InGaZnO4 in the amorphous phase, O atom (of a hydroxyl; neighbours Zn at 2.03 Å (which has 3 O), In at 2.26 Å (5 O), In at 2.27 Å (6 O); H at 0.987 Å; 0.99 Å from the defect) at an O vacancy holding two H (charge +2; as one H on metal and a hydroxyl; the missing O was bonded to 3 In and 1 Zn; nearest metals In at 1.8 Å, Zn at 2.0 Å, In at 2.4 Å, In at 2.6 Å and Ga at 3.5 Å)
functional: LAK on r²SCAN geometries
remark: such values missed their lab check; a learned potential made the glass; includes a lasting rearrangement of the glass
¹⁷O C_Q: -5.40 MHz
quadrupolar asymmetry: 0.10

amorphous In-Ga-Zn-O (In:Ga:Zn = 2:1:1), O atom (bonded to 2 In and 2 Zn; 3.64 Å from the defect) at an O vacancy holding one H (charge +1; as H on metal; the missing O was bonded to 4 In; nearest metals In at 2.0 Å, In at 2.3 Å, In at 2.5 Å, In at 2.7 Å and In at 3.6 Å)
functional: HSE06 on r²SCAN geometries
remark: such values missed their lab check; a learned potential made the glass
¹⁷O C_Q: -3.19 MHz

Ga2O3 in the amorphous phase, O atom (bonded to 3 Ga; 3.57 Å from the defect) at interstitial H (charge -1; as H on metal; nearest metals Ga at 1.5 Å, Ga at 2.3 Å, Ga at 3.0 Å, Ga at 3.4 Å and Ga at 3.5 Å)
functional: r2SCAN meta-GGA
remark: such values missed their lab check; a learned potential made the glass; usually not the lowest form at this charge; includes a lasting rearrangement of the glass
¹⁷O C_Q: 5.40 MHz
quadrupolar asymmetry: 0.75

non-crystalline In-Ga oxide of metal composition In:Ga = 3:1, O atom (bonded to 3 In and 1 Ga; 2.87 Å from the defect) at interstitial H (charge -1; as a hydroxyl; nearest metals In at 2.7 Å, In at 2.7 Å, In at 2.7 Å, Ga at 2.8 Å and In at 3.2 Å)
functional: HSE06 on r²SCAN geometries
remark: such values missed their lab check; a learned potential made the glass; metals trap two of the electrons, and in HSE06 such forms are almost never as stable as charge +1; includes a lasting rearrangement of the glass
¹⁷O C_Q: 3.62 MHz

amorphous In-Ga-Zn-O (In:Ga:Zn = 2:1:2), O atom (bonded to 2 In and 1 Ga; 3.20 Å from the defect) at interstitial H (charge -1; as a hydroxyl; nearest metals Zn at 2.6 Å, In at 2.7 Å, In at 2.7 Å, In at 2.8 Å and Zn at 3.0 Å)
functional: LAK on r²SCAN geometries
remark: such values missed their lab check; a learned potential made the glass; metals trap two of the electrons, and in HSE06 such forms are almost never as stable as charge +1; includes a lasting rearrangement of the glass
¹⁷O C_Q: 4.94 MHz

amorphous In-Ga-Zn oxide (In:Ga:Zn = 4:1:1), O atom (bonded to 4 In at 2.17 to 2.31 Å), defect-free, quenched sample 2
functional: HSE06 on r²SCAN geometries
remark: such values missed their lab check; a learned potential made the glass
¹⁷O C_Q: -2.04 MHz

non-crystalline In-Zn oxide of metal composition In:Zn = 1:3, O atom (bonded to 1 In and 4 Zn; to 1 In and 3 Zn without the defect; 3.77 Å from the defect) at an O vacancy holding one H (charge +1; as H on metal; the missing O was bonded to 2 In and 2 Zn; nearest metals In at 2.1 Å, Zn at 2.2 Å, In at 2.5 Å, Zn at 2.7 Å and Zn at 2.7 Å)
functional: LAK on r²SCAN geometries
remark: such values missed their lab check; a learned potential made the glass
¹⁷O C_Q: 3.43 MHz

amorphous In-Ga-Zn-O (In:Ga:Zn = 3:1:1), O atom (bonded to 4 In; 3.49 Å from the defect) at an O vacancy holding two H (charge +2; as one H on metal and a hydroxyl; the missing O was bonded to 3 In; nearest metals In at 1.8 Å, In at 2.5 Å, In at 2.7 Å, Zn at 3.3 Å and In at 3.5 Å)
functional: LAK on r²SCAN geometries
remark: such values missed their lab check; a learned potential made the glass
¹⁷O C_Q: -2.36 MHz

amorphous In-Ga-Zn oxide (In:Ga:Zn = 1:3:2), O atom (bonded to 2 Ga and 1 Zn at 1.80 to 2.10 Å), defect-free, quenched sample 4
functional: LAK on r²SCAN geometries
remark: such values missed their lab check; a learned potential made the glass
¹⁷O C_Q: 5.07 MHz

amorphous In-Ga-Zn-O (In:Ga:Zn = 1:1:4), O atom (bonded to 1 In and 4 Zn; to 4 Zn without the defect; 3.32 Å from the defect) at an O vacancy (charge +2; the missing O was bonded to 2 Ga and 1 Zn; nearest metals Zn at 2.6 Å, Ga at 3.0 Å, Zn at 3.1 Å, Ga at 3.1 Å and In at 3.1 Å)
functional: HSE06 on r²SCAN geometries
remark: such values missed their lab check; a learned potential made the glass; includes a lasting rearrangement of the glass
¹⁷O C_Q: 2.66 MHz

non-crystalline In-Zn oxide of metal composition In:Zn = 1:1, O atom (bonded to 2 In and 1 Zn; 2.89 Å from the defect) at an O vacancy holding one H (charge +1; as H on metal; the missing O was bonded to 2 In and 1 Zn; nearest metals In at 2.0 Å, Zn at 2.1 Å, In at 2.2 Å, In at 3.1 Å and Zn at 3.7 Å)
functional: LAK on r²SCAN geometries
remark: such values missed their lab check; a learned potential made the glass
¹⁷O C_Q: 5.52 MHz

amorphous In-Ga-Zn-O (In:Ga:Zn = 1:3:6), O atom (bonded to 1 In and 2 Zn at 1.86 to 2.16 Å), defect-free, quenched sample 2
functional: LAK on r²SCAN geometries
remark: such values missed their lab check; a learned potential made the glass
¹⁷O C_Q: 3.40 MHz

amorphous In-Ga-Zn-O (In:Ga:Zn = 10:1:1), O atom (bonded to 4 In at 2.11 to 2.36 Å), defect-free, quenched sample 4
functional: HSE06 on r²SCAN geometries
remark: such values missed their lab check; a learned potential made the glass
¹⁷O C_Q: 2.75 MHz

amorphous In-Ga-Zn oxide (In:Ga:Zn = 5:1:6), O atom (bonded to 2 In, 1 Ga and 1 Zn at 1.88 to 2.31 Å), defect-free, quenched sample 4
functional: r²SCAN with semicore states
remark: such values missed their lab check; a learned potential made the glass
¹⁷O C_Q: -2.43 MHz

non-crystalline In-Zn oxide of metal composition In:Zn = 2:1, O atom (bonded to 2 In and 2 Zn; to 2 In and 1 Zn without the defect; 2.65 Å from the defect) at interstitial H (charge -1; as H on metal; nearest metals In at 1.8 Å, In at 2.1 Å, In at 2.7 Å, Zn at 3.1 Å and Zn at 3.4 Å)
functional: LAK on r²SCAN geometries
remark: such values missed their lab check; a learned potential made the glass; usually not the lowest form at this charge; the sign means little, as η is near 1
¹⁷O C_Q: -2.48 MHz

amorphous In-Ga-Zn oxide (In:Ga:Zn = 5:1:3), O atom (bonded to 3 In; 3.41 Å from the defect) at an O vacancy (charge 0; the missing O was bonded to 4 In; nearest metals In at 1.8 Å, In at 2.2 Å, In at 2.3 Å, In at 2.5 Å and In at 3.7 Å)
functional: HSE06 on r²SCAN geometries
remark: such values missed their lab check; a learned potential made the glass
¹⁷O C_Q: 6.41 MHz